Simulation summary

ordered Ga₀.₂₅Al₀.₇₅N in P3m1, (11-20) facet, 4.7 Å film | DFT (PBEsol) | electron affinity 3.65 eV
Li2TaNbO6 in R-3, (11-20) surface, 5.2 Å film | HSE06@PBE (remark: doubtful: the cells may differ in a second way, such as a distortion that only some of them made, so their differences needn't come from the stated change) | computed smallest direct gap 5.570 eV